Calculated properties

Formula, Space group, Theory, Remark, Result
Ba3ZnGa4, Pmmn, r²SCAN, -, absorption cross section per unit volume of a small sphere in water from 400 to 700 nm 16 μm²/μm³; absorption cross section per unit volume of a small sphere in water from 700 to 1350 nm 4.8 μm²/μm³
GaHfNb, "P4/nmm, tetragonal", r²SCAN, elastically unstable, density 10.2 g/cm^3
Br3MnN, "C2/m, monoclinic", HSE06, -, maximum absolute site-projected moment within Mn spheres 3.92 Bohr magnetons
AgPt3Zr8, "P4/mmm, tetragonal", r²SCAN, "metallic, and in good metals electrons carry most of the heat", ratio of bulk to shear moduli (K/G) 2.47; longitudinal speed of sound 4.62 km s⁻¹; speed of sound (transverse waves) 2.37 km s⁻¹; average sound velocity 2.66 km s⁻¹; Debye temperature 290 K; minimum lattice contribution to the thermal conductivity 0.70 W/(m K)
BaCoO6Se2, "Pnma, orthorhombic", r2SCAN+U, -, ratio of bulk to shear moduli (K/G) 2.03; longitudinal speed of sound 4.35 km s⁻¹; speed of sound (transverse waves) 2.37 km s⁻¹; average sound velocity 2.64 km s⁻¹; Debye temperature 318 K; minimum lattice contribution to the thermal conductivity 0.83 W/(m K)
MoPt2Rh6, "C2/m, monoclinic", r²SCAN, -, ρ × λ (worst axis) 9.31 ×10⁻¹⁶ Ω m²
ordered KI0.25Br0.75, "Cmmm, orthorhombic", HSE06, -, calculated lowest direct bandgap 5.10 eV; calculated electronic band gap Eg with SOC included 4.86 eV; calculated minimum vertical band gap in the presence of SOC 4.86 eV
C16H20N2O2, "P2_1, monoclinic", r2SCAN+rVV10, -, E_hull 155 meV atom⁻¹; E_coh 4.80 eV atom⁻¹; density 1.33 g/cm^3